Computed values

| compound | case | method | remark | result |
|---|---|---|---|---|
| InGaZnO4 in the amorphous state | In atom (bonded to 4 O and 1 H; to 5 O without the defect; 1.67 Å from the defect) at an O vacancy holding one H (charge -1; as H on metal; the missing O was bonded to 3 In and 1 Zn; nearest metals In at 1.7 Å, Zn at 1.7 Å, In at 2.1 Å, In at 2.5 Å and Ga at 3.6 Å) | DFT (r2SCAN) | not checked against measurements; a learned potential made the glass; it may ionize in a larger cell; metals trap two of the electrons, and in HSE06 such forms are almost never as stable as charge +1; without the cell's charged background, about 0.2 eV higher per unit of positive charge; with the core hole its sign may differ | initial-state contribution to the In 1s binding energy shift from the average over In atoms in the defect-free film 0.71 eV; initial-state In 1s core-level shift (CLS) from the same atom's binding energy in the pristine structure 0.45 eV |
| amorphous In-Ga oxide (In:Ga = 2:1) | In atom (neighbours O at 2.09, 2.11, 2.15, 2.16, 2.24 and 2.34 Å; nearest metal Ga at 3.10 Å), defect-free, quenched sample 5 | DFT (r2SCAN) | not checked against measurements; a learned potential made the glass | initial-state contribution to the In 1s binding energy shift from the average over In atoms in the defect-free film -0.32 eV |
| In-Zn-O in the amorphous phase (In:Zn at. ratio 2:1) | In atom (bonded to 6 O; 3.64 Å from the defect) at interstitial H (charge +1; as a hydroxyl; nearest metals Zn at 2.4 Å, In at 2.5 Å, Zn at 2.5 Å, In at 2.9 Å and Zn at 3.1 Å) | DFT (r2SCAN) | not checked against measurements; a learned potential made the glass; without the cell's charged background, about 0.2 eV higher per unit of positive charge; with the core hole its sign may differ | initial-state contribution to the In 1s binding energy shift from the average over In atoms in the defect-free film 0.02 eV; initial-state In 1s core-level shift (CLS) from the same atom's binding energy in the pristine structure 0.07 eV |
| amorphous indium gallium zinc oxide with an atomic ratio of In:Ga:Zn = 5:1:6 | In atom (bonded to 5 O; 3.84 Å from the defect) at an O vacancy holding one H (charge +1; as H on metal; the missing O was bonded to 4 Zn; nearest metals Zn at 1.9 Å, Zn at 1.9 Å, Zn at 1.9 Å, Zn at 2.2 Å and Ga at 3.4 Å) | DFT (r2SCAN) | not checked against measurements; a learned potential made the glass; without the cell's charged background, about 0.2 eV higher per unit of positive charge; with the core hole its sign may differ | initial-state contribution to the In 1s binding energy shift from the average over In atoms in the defect-free film 0.45 eV; initial-state In 1s core-level shift (CLS) from the same atom's binding energy in the pristine structure 0.03 eV |
| amorphous indium gallium zinc oxide with an atomic ratio of In:Ga:Zn = 2:3:1 | In atom (neighbours O at 2.11, 2.12, 2.12, 2.14, 2.25 and 2.29 Å; nearest metal Zn at 2.79 Å), defect-free, quenched sample 3 | DFT (r2SCAN) | not checked against measurements; a learned potential made the glass | initial-state contribution to the In 1s binding energy shift from the average over In atoms in the defect-free film -0.18 eV |
| amorphous indium gallium zinc oxide with an atomic ratio of In:Ga:Zn = 10:1:1 | In atom (neighbours O at 2.05, 2.06, 2.13, 2.24 and 2.25 Å; nearest metal In at 3.10 Å; 3.58 Å from the defect) at an O vacancy (charge +2; the missing O was bonded to 2 In and 1 Ga; nearest metals Ga at 1.3 Å, In at 2.4 Å, In at 2.5 Å, Zn at 2.9 Å and In at 3.3 Å) | DFT (r2SCAN) | not checked against measurements; a learned potential made the glass; includes a lasting rearrangement of the glass; without the cell's charged background, about 0.2 eV higher per unit of positive charge; with the core hole its sign may differ | initial-state contribution to the In 1s binding energy shift from the average over In atoms in the defect-free film -0.20 eV; initial-state In 1s core-level shift (CLS) from the same atom's binding energy in the pristine structure -0.35 eV |
| amorphous In-Ga-Zn oxide (In:Ga:Zn = 4:1:1) | In atom (bonded to 5 O; 3.14 Å from the defect) at an O vacancy (charge +2; the missing O was bonded to 3 In; nearest metals In at 2.3 Å, In at 2.5 Å, In at 2.8 Å, In at 3.0 Å and In at 3.1 Å) | DFT (r2SCAN) | not checked against measurements; a learned potential made the glass; without the cell's charged background, about 0.2 eV higher per unit of positive charge; with the core hole its sign may differ | initial-state contribution to the In 1s binding energy shift from the average over In atoms in the defect-free film 0.10 eV; initial-state In 1s core-level shift (CLS) from the same atom's binding energy in the pristine structure 0.29 eV |
| amorphous indium gallium zinc oxide with an atomic ratio of In:Ga:Zn = 2:1:1 | In atom (neighbours O at 2.06, 2.15, 2.20 and 2.25 Å; H at 1.77 Å; nearest metal Zn at 3.03 Å; 1.77 Å from the defect) at an O vacancy with one H 2.6 Å away (charge -1; as H on metal; the missing O was bonded to 2 In and 2 Zn; the metals nearest to the vacant site are Zn at 1.6 Å, In at 1.9 Å, In at 2.1 Å, Zn at 2.5 Å and Zn at 3.5 Å) | DFT (r2SCAN) | not checked against measurements; a learned potential made the glass; metals trap two of the electrons, and in HSE06 such forms are almost never as stable as charge +1; without the cell's charged background, about 0.2 eV higher per unit of positive charge; with the core hole its sign may differ | initial-state contribution to the In 1s binding energy shift from the average over In atoms in the defect-free film 0.18 eV; initial-state In 1s core-level shift (CLS) from the same atom's binding energy in the pristine structure -0.25 eV |
| In2O3 in the amorphous state | In atom (bonded to 6 O; 3.63 Å from the defect) at interstitial H (charge +1; as a hydroxyl; nearest metals In at 2.4 Å, In at 2.4 Å, In at 2.5 Å, In at 2.7 Å and In at 3.5 Å) | DFT (r2SCAN) | not checked against measurements; a learned potential made the glass; the structure isn't a minimum in HSE06; without the cell's charged background, about 0.2 eV higher per unit of positive charge; with the core hole its sign may differ | initial-state contribution to the In 1s binding energy shift from the average over In atoms in the defect-free film 0.01 eV; initial-state In 1s core-level shift (CLS) from the same atom's binding energy in the pristine structure -0.01 eV |